Computed values

Cu2ZnSi0.875Ge0.125S4 (Pmn21), configurationally random alloy by r2SCAN → mean nearest-neighbour Si–S distance 2.15 Å, mean nearest-neighbour Ge–S distance 2.24 Å
LaRuPt (Fd-3m), random alloy by r2SCAN → average Ru–Ru nearest-neighbor distance 2.69 Å, mean nearest-neighbour Ru–Pt distance 2.75 Å, average Pt–Pt nearest-neighbor distance 2.77 Å
ScxBi1−xVO4 (x = 0.875) (I41/amd), configurationally random alloy by r2SCAN → mean nearest-neighbour Sc–O distance 2.26 Å, mean nearest-neighbour Bi–O distance 2.40 Å
(InxLa1−x)2O3 (x = 0.75) (Ia-3), configurationally random alloy by r2SCAN → mean nearest-neighbour In–O distance 2.21 Å, mean nearest-neighbour La–O distance 2.40 Å